{"formula": "tetragonal Ir2NiZr", "sg": "P4/mmm", "xc": "DFT (r2SCAN)", "basal-plane ρλ [10⁻¹⁶ Ω m²]": 8.303, "(ρλ)_c [10⁻¹⁶ Ω m²]": 12.15}
{"formula": "Pt", "sg": "Fm-3m", "case": "+3% uniaxial strain along [001]", "xc": "SCAN", "basal-plane ρλ [10⁻¹⁶ Ω m²]": 3.573, "(ρλ)_c [10⁻¹⁶ Ω m²]": 3.636, "strain energy [meV per atom]": 5.341, "uniaxial stress (tension positive) [GPa]": 4.560}
{"formula": "tetragonal AgCuZn2", "sg": "I4/mmm", "xc": "DFT (r2SCAN)", "basal-plane ρλ [10⁻¹⁶ Ω m²]": 7.685, "(ρλ)_c [10⁻¹⁶ Ω m²]": 7.531}
{"formula": "hexagonal BCaIr", "sg": "P-6m2", "xc": "N12", "basal-plane ρλ [10⁻¹⁶ Ω m²]": 11.35, "(ρλ)_c [10⁻¹⁶ Ω m²]": 30.98, "Poisson's ratio from the Hill-averaged bulk and shear moduli": 0.352, "v_L (polycrystal) [km/s]": 4.601, "polycrystalline transverse sound velocity [km/s]": 2.201, "Debye temperature from elastic constants [K]": 290.4}
{"formula": "tetragonal Al3Co", "sg": "P4/mmm", "xc": "DFT (r2SCAN)", "basal-plane ρλ [10⁻¹⁶ Ω m²]": 10.18, "(ρλ)_c [10⁻¹⁶ Ω m²]": 9.807}
{"formula": "tetragonal Hf2PtV", "sg": "P4/mmm", "xc": "DFT (r2SCAN)", "basal-plane ρλ [10⁻¹⁶ Ω m²]": 7.138, "(ρλ)_c [10⁻¹⁶ Ω m²]": 13.45}
{"formula": "hexagonal AlMo", "sg": "P63/mmc", "xc": "DFT (r2SCAN)", "basal-plane ρλ [10⁻¹⁶ Ω m²]": 7.135, "(ρλ)_c [10⁻¹⁶ Ω m²]": 7.460}
{"formula": "RuCu2", "sg": "P-3m1", "xc": "DFT (r2SCAN)", "basal-plane ρλ [10⁻¹⁶ Ω m²]": 5.487, "(ρλ)_c [10⁻¹⁶ Ω m²]": 9.197}